DFT results

Formula; Space group; System; Method; Remark; Result; observed
Si; -; substitutional platinum dopant, in its lowest form at each charge; DFT (r2SCAN); one charge would lose its carrier to a band; "ε(+1/+2) − Ev -0.05 eV; pressure coefficient of the (+2/+1) charge transition level with respect to the valence band edge -3 meV/GPa; shift per unit pressure of the (+2/+1) trap depth measured from the conduction band edge, EC − ET -14 meV/GPa"; Si (Fd-3m): defect level above the valence band = 0.08 eV (single crystal, for Pt, double donor, substitutional, average of measurements, DLTS)
GaN; -; interstitial ruthenium atom, net spin 1 μB at charge +1 and 0 μB at charge 0, in a metastable form at charge 0; HISS; "one charge is never the lowest (negative U); this method missed its lab check"; "ε(0/+1) − Ev 3.81 eV; Ec − ε(0/+1) 0.25 eV"; -
Al7InN8; Cm, #8; phosphorus atom occupying a nitrogen lattice site, an ordered alloy, on the 2a site with 4 Al neighbours at a mean 1.94 Å; G0W0@r2SCAN + r2SCAN relaxation energies; "the host's gap may be too narrow; not converged with the cell's size; not checked against measurements"; ε(0/+1) − Ev 0.85 eV; -
beta-Si3N4; -; gallium atom occupying a silicon lattice site; r2SCAN with HSE06 band edges; "may be too deep; the host's gap may be too narrow; this method missed its lab check"; "ε(−1/0) − Ev 0.90 eV; Ec − ε(−1/0) 4.86 eV"; -
monoclinic ZrO2; P2_1/c, #14; nitrogen–fluorine defect pair (N_O–F_O), in its lowest form at each charge; DD-r2SCAN; "the pair may not be bound; its two charges lie on unlike sites or axes; not checked against measurements"; "ε(0/+3) − Ev 1.99 eV; pressure coefficient of the (+3/0) charge transition level with respect to the valence band edge -1 meV/GPa; shift per unit pressure of the (+3/0) trap depth measured from the conduction band edge, EC − ET 3 meV/GPa"; -
zinc-blende GeSi; F-43m, #216; gadolinium atom occupying a germanium lattice site; r2SCAN with HSE06 band edges; "not converged with the cell's size; a charge may not be stable; this method missed its lab check; 4f levels left out"; "ε(0/+1) − Ev 0.27 eV; Ec − ε(0/+1) 0.82 eV; ε(−1/0) − Ev 0.39 eV; Ec − ε(−1/0) 0.71 eV"; -
rutile SnO2; P42/mnm; Pd on Sn's site; hybrid DFT (HSE06); "less sure for a partly filled d or f shell; a charge may not be stable; the host's gap may be too narrow"; "ε(−1/0) − Ev 2.84 eV; Ec − ε(−1/0) 0.03 eV"; -
3R-MoS2; -; cobalt atom occupying a molybdenum lattice site; DD-RSH-CAM; "less sure for a partly filled d or f shell; this method missed its lab check"; "ε(−1/0) − Ev 0.31 eV; Ec − ε(−1/0) 1.07 eV; ε(−2/−1) − Ev 0.84 eV; Ec − ε(−2/−1) 0.55 eV"; -